compound, case, functional, remark, net s spin on the atom (in its PAW sphere) [electrons], net p spin on the atom (in its PAW sphere) [electrons]
amorphous InGaZnO4 of low density (5.53 g/cm³), "O atom (neighbours Ga at 1.84 Å (which has 4 O), In at 2.06 Å (5 O), In at 2.15 Å (4 O); 3.1 Å from the defect) at an O vacancy (charge +1; the missing O was bonded to 2 In and 1 Ga; nearest metals In at 2.0 Å, In at 2.2 Å, Ga at 2.8 Å, Zn at 3.8 Å and Zn at 4.0 Å)", HSE06 on r2SCAN geometries, a learned potential made the glass; this form is never the stable one in HSE06, 0.009, 0.067